formula  space group  theory  hole self-trapping energy [eV]  depth of the self-trapped hole's level [eV]
Li2La5Y3Si6O24(O2)  P3, #143  r2SCAN  1.40  2.94